Calculated properties

tetragonal ordered Nb₀.₃₇₅Ta₀.₆₂₅ [P4/mmm] (lattice parameters set to V₃Ta₅ values) was studied in DFT (PBEsol), where its 589 nm reflectivity equals 56.89 %, its refractive index at a wavelength of 589 nm equals 2.478, its refractive index at a wavelength of 193 nm equals 1.451 and its extinction coefficient κ (λ = 193 nm) equals 3.633.

tetragonal lead orthogermanate (Pb₂GeO₄) [I4/mmm] (lattice parameters set to Ca₂GeO₄ values) was studied in HSE06+BSE, where its 589 nm reflectivity equals 22.26 % and its refractive index at a wavelength of 589 nm equals 2.787.

orthorhombic lithium manganese bismuth oxide LiMnBiO [Pmma] was studied in r2SCAN meta-GGA, where its 589 nm reflectivity equals 49.04 %, its refractive index at a wavelength of 589 nm equals 2.211, its extinction coefficient κ (λ = 589 nm) equals 2.654, its refractive index at a wavelength of 193 nm equals 1.437 and its extinction coefficient κ (λ = 193 nm) equals 1.318.

trigonal titanium tin platinum selenide TiSnPtSe₆ [P3m1] (ε_[11̄00] = +1%, uniaxial) was studied in r2SCAN+rVV10, where its 589 nm reflectivity equals 44.69 %, its refractive index at a wavelength of 589 nm equals 3.744, its extinction coefficient κ (λ = 589 nm) equals 2.137, its refractive index at a wavelength of 193 nm equals 2.279 and its extinction coefficient κ (λ = 193 nm) equals 2.049.